Simulation summary

crystal; space group; case; method; remark; result
TiSiSb (100) surface; P4/nmm; 10.8 Å thick film; r²SCAN; -; "mean distance to the nearest neighbour 2.640 Å; distance between the film's outermost nuclei 9.360 Å; shortest distance between two atoms 2.461 Å"
PbSnS2; Pmmn; -; HSE; doubtful: it includes the strain energy of another functional's geometry; energy of formation -0.43 eV/atom
Ta2Pd4Au3; C2/m; -; GGA-PBEsol; -; lowest optical phonon at the zone centre (negative if imaginary) 77.41 cm⁻¹
Mg5IrPd4; P4/mmm; Cu replacing Ir, 1-in-4 replacement; GGA-PBEsol; -; substitution energy 0.13 eV
In4AsSb3 (010) surface; C2/m; 8.3 Å thick film; r²SCAN; -; surface energy 0.44 J/m2
La3Ag5Zn6; C2/m; neutral Ag on the La site (17-fold site), 28 atoms/cell; r²SCAN; -; density of states within about 0.4 eV of the Fermi level 0.496 states/eV per atom
AuAg8In3; P3m1; neutral Au on the Ag site (site 7 of 8), 48 atoms/cell; r²SCAN; -; "mean outward shift of the defect site's first shell of neighbours -0.004 Å; largest shift of a host atom 0.016 Å"
Ti6NO (10-10) surface; P-31c; 8.9 Å thick film; SevenNet-l3i5 (machine-learned potential); -; surface energy 1.08 J/m2